Calculated properties

Task: estimate the hybrid DFT (HSE06) result for MoGeO2 (R-3m).
Answer: lowest optical phonon frequency at Γ (imaginary shown as negative) 82.35 cm^-1

Q: What does DFT (PBEsol) give for NaLiZrSe3 (C2/m)?
A: The lowest optical phonon frequency at Γ (imaginary shown as negative) is 57.16 cm^-1.

Q: What does PET-OMat-S (machine-learned potential) give for ZrNi2Si2 (I4/mmm) (with the lattice vectors of TaNi2Si2)?
A: The lowest optical phonon frequency at Γ (imaginary shown as negative) is 189.1 cm^-1.

Task: estimate the DFT (r2SCAN) result for ordered Cs1.5K0.5AuAs0.5P0.5 (Pm) (ε_biax = +2% in the (001) plane, all other strains zero).
Answer: lowest optical phonon frequency at Γ (imaginary shown as negative) 28.18 cm^-1